First-principles data

Within the Wannier-Mott model (on r2SCAN's masses and permittivity), Be1 Hg1 S2 (No. 122) is found to have a radius of the exciton by the Wannier-Mott model of 21.4 Å and a binding energy of the exciton by the Wannier-Mott model of 0.050 eV.
Ga1 I1 Te3 Zn2 (No. 8) was studied in the Wannier-Mott model (on r2SCAN's masses and permittivity), where its radius of the exciton by the Wannier-Mott model equals 36.1 Å and its binding energy of the exciton by the Wannier-Mott model equals 0.028 eV.
zinc-blende CdTe (No. 216) was studied in the Wannier-Mott model (on r2SCAN's masses and permittivity), where its radius of the exciton by the Wannier-Mott model equals 63.3 Å and its binding energy of the exciton by the Wannier-Mott model equals 0.015 eV.
AgHgTeBr (Pbam) was studied in the Wannier-Mott model (on r2SCAN's masses and permittivity), where its radius of the exciton by the Wannier-Mott model equals 14.2 Å and its binding energy of the exciton by the Wannier-Mott model equals 0.074 eV.
Within the Wannier-Mott model (on r2SCAN's masses and permittivity), K2 Pt1 Se2 (No. 71) is found to have a radius of the exciton by the Wannier-Mott model of 4.2 Å and a binding energy of the exciton by the Wannier-Mott model of 0.324 eV.
Ba3 S8 Ta2 (No. 10) was studied in the Wannier-Mott model (on r2SCAN's masses and permittivity), where its radius of the exciton by the Wannier-Mott model equals 9.8 Å and its binding energy of the exciton by the Wannier-Mott model equals 0.105 eV.
K1 Mg1 Sb1 (No. 216) was studied in the Wannier-Mott model (on r2SCAN's masses and permittivity), where its radius of the exciton by the Wannier-Mott model equals 51.4 Å and its binding energy of the exciton by the Wannier-Mott model equals 0.018 eV.
Within the Wannier-Mott model (on r2SCAN's masses and permittivity), Ba2 Cl2 Pt1 (No. 164) is found to have a radius of the exciton by the Wannier-Mott model of 2.8 Å and a binding energy of the exciton by the Wannier-Mott model of 0.585 eV.